Calculated properties

crystal; space group; case; functional; HSE06 minimum same-k energy spacing from the lowest conduction band to the next near the conduction band minimum (up to 5 eV) [eV]
orthorhombic BiGaO3; #54; -; HSE06; 1.45
rhombohedral Sr3Sc4O9; #146; -; HSE06; 0.67
rhombohedral Y6WO12; #148; -; HSE06; 0.08
tetragonal Sr2GaTaO6; #87; -; HSE06; 0.04
monoclinic Y2O2(O2); #12; -; HSE06; 0.46
orthorhombic ZnTa2O6; #44; -; HSE06; 0.27
tetragonal Y2Ge2O7; -; carriers: electrons; HSE06; 1.10
γ-Ca2GeO4; -; -; HSE06; 1.14
orthorhombic HfSnO4; #65; -; HSE06; 2.08
tetragonal Ba3Hf2O7; #139; -; HSE06; 0.04
cubic PbZrO3; -; -; HSE06; 1.93
triclinic Ba3Ga4O9; #2; -; HSE06; 1.65